First-principles data

| compound | symmetry | case | functional | remark | result |
|---|---|---|---|---|---|
| adsorbed NH layer on N-terminated ε-phase TaN(10-11) | - | surface cell area 1.12 nm² | rev-vdW-DF2 | the surface itself rearranges; a forced packing, past saturation; lies above a mixture of thinner and denser layers in rev-vdW-DF2 | work function (14.3 per nm²) 3.74 eV; mean Bader charge per adsorbate (14.3 per nm²) -0.77 e |
| reaction of SiH3I with SiH4 to form Si2H6 and HI in the gas phase | - | - | r²SCAN-D4//ωB97X-D3(BJ) | not checked against measurements | reaction enthalpy at 298 K 73.4 kJ/mol |
| P2* → 2 P* on Ru(10-15) | - | - | rev-vdW-DF2 | the saddle has no imaginary mode on a rigid slab | P-P distance in the transition state (breaking bond) 2.38 Å; net Bader charge on the adsorbate in the transition state -0.30 e; zero-point correction to the forward barrier -0.01 eV |
| Si(001)-2×1 surface without adsorbates | - | band of the Si-Si stretch of Si bonded to three Cl and Si (mixed with the symmetric Si-Cl stretch of Cl bonded to Si; one mode per cell) at the reacting site after the step SiHCl3(g) → SiCl3* + H* (at the two atoms of one dimer (bare Si and bare Si)), cell area 2.4 nm² | r²SCAN+rVV10 | the product may have lower forms | harmonic wavenumber 543 cm-1; harmonic wavenumber with D in place of H 546 cm-1 |
| amorphous In-Ga-Zn oxide (In:Ga:Zn = 1:3:2) | - | O atom (bonded to 2 Ga and 1 Zn; 2.60 Å from the defect) at an O vacancy holding two H (charge 0; as two H on metals; the missing O was bonded to 1 In, 1 Ga and 2 Zn; nearest metals Zn at 1.7 Å, Ga at 1.9 Å, Zn at 2.3 Å, In at 2.4 Å and Zn at 3.5 Å) | LAK on r²SCAN geometries | such values missed their lab check; a learned potential made the glass | quadrupole coupling C_Q of ¹⁷O 4.63 MHz |
| Re-doped 2H-MoSe2 (P63/mmc, 12.5% of Mo sites substituted, 2.0×10²¹ cm⁻³) | - | neutral dopants periodically arranged in the layered bulk, cell fixed to the undoped r2SCAN+rVV10 one, spin-orbit interaction omitted | r²SCAN on r²SCAN+rVV10 geometries | not checked against measurements | shift of the valence band edge on doping (aligned at the host's cores) -0.103 eV; spectral weight kept by the valence band edge 97 %; share of the valence band edge on Re 5.5 %; shift of the conduction band edge on doping (aligned at the host's cores) -0.108 eV; spectral weight kept by the conduction band edge 81 %; share of the conduction band edge on Re 17 % |
| amorphous In-Ga oxide (In:Ga = 1:2) | - | O atom (bonded to 2 In and 2 Ga at 1.92 to 2.40 Å), defect-free, quenched sample 2 | r2SCAN | such values missed their lab check; a learned potential made the glass | quadrupole coupling C_Q of ¹⁷O 1.78 MHz; field-gradient asymmetry η 0.48 |
| a-InGaZnO4 obtained at a quenching rate of 270 K ps⁻¹ | - | O atom (bonded to 1 In, 1 Ga and 1 Zn; 2.61 Å from the defect) at interstitial H (charge -1; as H on metal; nearest metals Ga at 1.7 Å, Zn at 1.8 Å, Zn at 2.6 Å, In at 3.0 Å and Ga at 3.1 Å) | LAK on r²SCAN geometries | such values missed their lab check; a learned potential made the glass; usually not the lowest form at this charge | quadrupole coupling C_Q of ¹⁷O 4.83 MHz |
| Mo(110) (clean surface) | - | triethylaluminium adsorbed on a full inhibitor layer of butanethiol (bound by BuSH → C4H9S* + ½ H2; 5.9 per nm²), surface cell area 1.54 nm², p = 10 Pa | transition-state theory on optB88-vdW//r²SCAN+rVV10 | not checked against measurements; with estimated vibrations | log10 of the equilibrium fractional coverage by the intact molecule, ignoring reactions (250 °C) -7.3 |
| gas-phase dissociation AuMe2 → AuMe + CH3 | - | - | ωB97M-V//ωB97X-D3(BJ) | not checked against measurements | bond dissociation energy at 0 K 1.09 eV |
| alpha-aluminum oxide | - | chlorine–carbon complex (Cl_O–C_Al), charge +2, atom: C with 3 O at 1.29 to 1.30 Å, part of the defect | PBEsol ΔSCF on r²SCAN geometries | such values missed their lab check; less sure, as charge may have moved towards the hole | core-level C 1s binding-energy shift (relative to C on Al's site at charge +1) 0.20 eV |
| ordered AlSb0.5As0.5 | P-4m2, No. 115 | magnesium in an interstitial position (Mg_i), atomically ordered alloy | DD-RSH-CAM | a lower state may be missing; a further charge may be stable; this method missed its lab check | highest stable charge 2 e; lowest stable charge 0.00 e |
| lone bismuth adatom on suspended monolayer 1H-WS2 with one W vacancy and its entire first S coordination shell of six atoms also vacant | - | adsorbed state, 74-atom supercell of the sheet | r²SCAN+rVV10 | - | highest filled level relative to the vacuum (on the atom's side) -5.58 eV; lowest empty level relative to the vacuum (on the atom's side) -5.41 eV |
| 4H-silicon carbide | - | hydrogen–vacancy complex (H_i–V_Si), 4H polytype, charge -2, C1 but nearly Cs symmetry, local vibrational mode: the 3rd highest of 3, a bend or wag of H across its bond to C | r2SCAN | may lie within the host's longitudinal optical band | isotope shift of the harmonic wavenumber (¹³C in place of ¹²C at a C 1.10 Å from the defect's H) -9.9 cm-1 |
| [Mn(HO2)2(H2O2)(OH)(H2O)2] species in an aqueous medium | - | octahedral, quintet, ligand bound by 2 O and 1 OH, protonated at O ×3 and coordinated O; ligand, in any protonation state: peroxide | ωB97M-V/SMD//B3LYP-D4 with 12 explicit outer waters | - | total intrinsic atomic orbital charge on the outer waters 0.05 e |
| second transition state in the aqueous cleavage of the Zn-O bond of Zn(OH)(H2O)2-OZn(OH)(H2O)2 (a cluster model of an oxide of In, Ga, Zn or Sn, such as IGZO or ITO) by HCl | - | 3 further explicit waters, etchant at 1 mol/L, its parts already together, a path on which the metal first binds the new group; at this point: Zn-O forms and Zn-O breaks | ωB97M-V/SMD//B3LYP-D4 | - | Zn-O Wiberg bond order (bond to the leaving group) 0.05; intrinsic atomic orbital charge on the central Zn 1.51 e; intrinsic atomic orbital charge on the leaving O -1.10 e; Zn-O Wiberg bond order (forming bond) 0.12 |
| amorphous phase of In-Ga-Zn-O with 2:1:1 cation stoichiometry | - | O atom (bonded to 2 In and 1 Ga; 3.15 Å from the defect) at interstitial H (charge -1; as H on metal; nearest metals Ga at 1.6 Å, Zn at 2.4 Å, In at 2.7 Å, In at 3.3 Å and In at 3.3 Å) | r2SCAN | such values missed their lab check; a learned potential made the glass; usually not the lowest form at this charge | quadrupole coupling C_Q of ¹⁷O 5.24 MHz; field-gradient asymmetry η 0.26 |
| amorphous phase of In-Ga-Zn-O with 4:2:3 cation stoichiometry | - | In atom (with a share of the trapped electrons; neighbours O at 2.11, 2.15, 2.27 and 2.45 Å; nearest metal Ga at 2.71 Å; 1.77 Å from the defect) at an O vacancy holding one H (charge -1; as H on metal; the missing O was bonded to 1 In, 1 Ga and 1 Zn; nearest metals Ga at 1.4 Å, In at 1.8 Å, Zn at 2.2 Å, In at 3.2 Å and Zn at 3.3 Å) | HSE06 on r²SCAN geometries | such values missed their lab check, which had only other elements; a learned potential made the glass; it may ionize in a larger cell; metals trap two of the electrons, and in HSE06 such forms are almost never as stable as charge +1 | quadrupole coupling C_Q of ¹¹⁵In -416 MHz; field-gradient asymmetry η 0.21 |
| wurtzite GaN with 25% Zn and 8.33% W on the cation sublattice | - | fully relaxed, single Ga32Zn12W4N48 SQS | r²SCAN+rVV10 | this method missed its lab check; the gap is narrow, which makes responses unsure | optical permittivity perpendicular to c 6.56; optical permittivity along c 6.70 |
| RuAl(110) with 4.0 Cl per nm² on its terrace | - | etch step *AlCl2 + *Cl → AlCl3(g) (the Al is an adatom, and takes Cl from the terrace), 1.00 nm² cell | r²SCAN+rVV10 | not checked against measurements; its electronic state is in doubt; r2SCAN+rVV10's magnetism here may be an artefact | activation barrier 0.28 eV; overall barrier (largest rise from any state to a later one, desorption included) 2.51 eV |
| Al(CH2CHCH2)(C2H5)* dissociation into Al(C2H5)* and CH2CHCH2* on the Al/Rh-terminated RhAl(110) surface | - | - | rev-vdW-DF2 | - | Al-C distance in the transition state (breaking bond) 2.90 Å; magnitude of the transition state's imaginary frequency (rigid slab) 83 cm-1; net Bader charge on the adsorbate in the transition state 0.37 e; zero-point correction to the forward barrier -0.05 eV |
| lone Co atom on a substrate-free pristine 1H-NbS2 single layer | - | activated state for permeation through the membrane | rev-vdW-DF2 | - | distance from the sheet's mid-plane 0.30 Å; Bader charge of Co 0.22 e; Hirshfeld moment of Co 0.00 μB; net spin moment 0 μB; shortest Co-S distance 2.25 Å; shortest Co-Nb distance 2.29 Å |
| amorphous phase of In-Ga-Zn-O with 1:3:6 cation stoichiometry | - | Ga atom (bonded to 4 O at 1.79 to 1.91 Å), quenched structure 4, no defects | HSE06 on r²SCAN geometries | such values missed their lab check; a learned potential made the glass | quadrupole coupling C_Q of ⁷¹Ga -19.0 MHz |
| TiBr → Ti + Br (gas phase) | - | - | CCSD(T)//ωB97X-D3(BJ) | not checked against measurements; includes a large, rough spin-orbit shift; a ground state's spin is unsure | bond dissociation energy at 0 K 3.57 eV |
| rutile TiO2 | P42/mnm | interstitial P | r2SCAN | a lower state may be missing | unpaired electrons (charge +5) 0.0; unpaired electrons (charge +4) 1 |
| Al3Li | Pm-3m, No. 221 | Al excess of 0.2 at.% | PBEsol + transition-state theory with r²SCAN vibrations | the same calculation in r2SCAN missed its lab check on diffusion in compounds; a lower path may exist | Arrhenius activation energy at 300 °C of the net-transport (not tracer) diffusivity of whole formula units 1.73 eV; log10 of the net-transport (not tracer) diffusivity of whole formula units in cm²/s at 100 °C -24.0; log10 of the net-transport (not tracer) diffusivity of whole formula units in cm²/s at 300 °C -15.9; log10 of the net-transport (not tracer) diffusivity of whole formula units in cm²/s at 400 °C -13.7 |
| gaseous Bi(OMe)3 | - | name: trimethoxobismuth | PBE0-D3(BJ)//ωB97X-D3(BJ) | not checked against measurements | vertical ionization energy 9.34 eV; adiabatic ionization energy 8.69 eV; adiabatic electron affinity 0.75 eV; anion vertical detachment energy 2.32 eV |
| the aqueous cleavage of the Si-O bond of Si(OH)3-OAl(OH)2(H2O) (a cluster model of a silicate of Al) by F⁻ | - | 3 further explicit waters, etchant at 1 mol/L, associative path | ωB97M-V/SMD//B3LYP-D4 | this method missed its lab check; the change with temperature is unreliable; the metal has fewer neighbors than in many solids, so may react far more easily than its film; the metal may hold too few waters; forms with a further bridge, which can be much lower, were left out | Gibbs energy barrier at 80 °C (largest rise from the reactants or any minimum reached first) 63.5 kJ/mol; log10 of the Eyring rate per bond in s⁻¹ (80 °C, 1 mol/L of etchant) 3.5 |
| organosilicate glass (SiCOH) with two methyl groups to three Si (modelled as Si27C18O45H54) | - | one Ar atom, at one cell's bottleneck, centred 1.71 Å from the nearest atom of the undisturbed glass, closest contact Ar to H 2.58 Å, at the transition state | r²SCAN+rVV10 | the glass is a bond-switching model | Bader charge of Ar 0.00 e; largest displacement of an atom of the glass 1.53 Å; strain energy of the glass 0.17 eV |
| zinc-blende Si0.5Ge0.5 | F-43m, No. 216 | oxygen–boron complex (O_i–B_Si), an ordered alloy, charge -1, atom: O with 1 Si at 1.60 Å and 1 Ge at 1.81 Å, part of the defect | PBEsol ΔSCF on r²SCAN geometries | such values missed their lab check; one k-point can split like atoms by about 0.3 eV | core-level O 1s binding-energy shift (relative to interstitial O at charge 0) -0.35 eV |
| polar orthorhombic (Pca21) HfO2 with Ba on 3.12% of the cation sites and compensating vacancies on 1.56% of the O sites | - | (111) film at -3% biaxial strain, one quasi-random Hf31BaO63 cell | r2SCAN | not checked against measurements | mean static permittivity (at fixed strain) 20.8; static permittivity normal to the film (at fixed strain) 23.1; mean optical permittivity 4.72; static permittivity along the long axis a (at fixed strain) 18.4; static permittivity along b (at fixed strain) 21.1; static permittivity along the polar axis c (at fixed strain) 22.9 |
| Si2ON2 | Cmc21 | Na on Si's site | HSE06 | this charge state isn't settled | distance from the Na atom to its nearest neighbour, O (charge +3) 2.18 Å; displacement of the Na atom from the lattice site (charge +3) 2.48 Å; distance from the Na atom to its nearest neighbour, O (charge +1) 2.11 Å; displacement of the Na atom from the lattice site (charge +1) 3.00 Å; distance from the Na atom to its nearest neighbour, O (charge -1) 2.05 Å; displacement of the Na atom from the lattice site (charge -1) 2.02 Å |